| compound | space group | case | theory | remark | result | experimental value |
|---|---|---|---|---|---|---|
| FeHfBC | P4/nmm | +4.5% biaxial strain in the (001) plane | HSE06 hybrid DFT | not the ground state | calculated electronic band gap 0.0 eV | - |
| C38H40Cl6N6O2S2 | P-1 | - | r²SCAN+D3(BJ) | doubtful: the cell isn't fully relaxed | electron effective mass m* 1.04 m₀ | - |
| RuMo4Ti | C2/m | - | GGA-PBEsol | - | cell volume per atom 15 Å3/atom | - |
| CAsF5N2OSe2 | P21/c | - | HISS | - | calculated electronic band gap 3.5 eV | - |
| NbTlK2O4 | I-42m | - | r2SCAN meta-GGA | doubtful | harmonic average of the effective mass of holes over crystal directions 1.616 m₀ | - |
| PdYGeSi | Cmcm | - | PET-OMat-S (machine-learned potential) | without LO-TO splitting | maximum zone-center phonon frequency (no LO-TO splitting) 318 cm^-1 | - |
| Fe2Mg2Ge2N | C2/m | +1% biaxial strain in the (010) plane | r2SCAN meta-GGA | - | density of states within about 0.2 eV of the Fermi energy 0.515 states/eV per atom; E_strain 1.049 meV per atom; mean in-plane normal stress in the tension-positive convention 1.115 GPa | - |
| Pb2SiO4 | Pnma | - | GGA-PBEsol | - | calculated electronic band gap 3.0 eV | - |
| CoCl2 | Fm-3m | - | optB88-vdW | not the ground state | largest local magnetic moment (spin contribution) 2.470 μB; energy difference ΔE with respect to the R-3m phase 328.7 meV per atom | CoCl2 (rhombohedral, R-3m): ordered moment = 3.1 μB (for Co, neutron diffraction) |
| La4N2O3 | C2/m | +2.4% biaxial strain in the (001) plane | r2SCAN meta-GGA | - | E_strain 9.030 meV per atom; mean in-plane normal stress in the tension-positive convention 3.193 GPa | - |
| GaFe5Mn2 | I4/mmm | - | GGA-PBEsol | doubtful | total magnetic moment per atom 1.3 μ_B/atom | - |
| InY3S6 | Cmc21 | on the lattice of Bi3InS6 | HSEsol | - | calculated electronic band gap 3.2 eV | - |
| Ag2O | Pnma | - | BEEF-vdW | - | density of states within about 0.4 eV of the Fermi energy 0.238 states/eV per atom | - |
| Sb2CrO2S3 | I4/mmm | spins alternating (001) planes | HSE06 hybrid DFT | - | density of states within about 0.4 eV of the Fermi energy 0.254 states/eV per atom; largest local magnetic moment (spin contribution) 2.888 μB | - |
| ScSe4 | P4/mcc | - | r2SCAN meta-GGA | - | stiffness matrix element C33 76.18 GPa; stiffness matrix element C44 17.25 GPa; ν_VRH 0.227; polycrystalline longitudinal elastic wave velocity vl 3.982 km/s; isotropic aggregate VS 2.367 km/s; elastic Debye temperature θD 269.6 K | - |
| Mg3Co2Mn | P4/mmm | - | HSE06 hybrid DFT | - | density of states within about 0.2 eV of the Fermi energy 0.306 states/eV per atom; spin polarisation of the electronic states near the Fermi level -20.17 %; stiffness matrix element C33 98.56 GPa; stiffness matrix element C44 35.11 GPa; largest local magnetic moment (spin contribution) 4.526 μB | - |